First-principles data

| crystal | symmetry | method | hull distance [meV per atom] | cohesive energy per atom [eV/atom] | mass density [g/cm^3] |
|---|---|---|---|---|---|
| C17H15NO4 | P1, #1 | r2SCAN+rVV10 | 306 | 5.04 | 1.46 |